| crystal | symmetry | system | functional | result |
|---|---|---|---|---|
| Zn2Hg2SeSTe2 | P3m1, trigonal | +3% axial strain in the [0001] direction | DFT-PBEsol | mean transverse strain -0.814 % |
| KCsTeCl6 | F-43m, cubic | +4.5% equibiaxial strain in (111) | vdW-DF-C09 | hole mass (harmonic mean over directions) 1.913 m_e; energy relative to the unstrained cell 13.43 meV/atom; mean in-plane stress, positive in tension 1.513 GPa |
| Ni3Ru3Sc2C2 | P-4m2, tetragonal | +1% equibiaxial strain in (001) | DFT-r2SCAN | volume 13 Å³/atom |
| VMo2WTe8 | Pmm2, orthorhombic | - | rev-vdW-DF2 | density 7.963 g/cm³; mean distance to the nearest neighbour 2.712 Å; lattice constant a 3.549 Å; lattice constant b 13.83 Å; lattice constant c 6.150 Å; mean distance from the Te site to its 3 nearest neighbours 2.723 Å |
| Cd3SrF8 | Pm-3m, cubic | 6 GPa | PET-OMat-S (machine-learned potential) | volume 14 Å³/atom |
| Ru2TaTi | P4/mmm, tetragonal | +1% equibiaxial strain in (001) | AM05 | mean Fermi velocity 3.003 10⁵ m/s |
| elpasolite CLLC | Fm-3m, cubic | - | DFT-r2SCAN | calculated band gap 5.2 eV |
| CuSrSb | P63/mmc, hexagonal | - | DFT-PBE | density of states within about 0.2 eV of the Fermi level 0.071 states/eV per atom |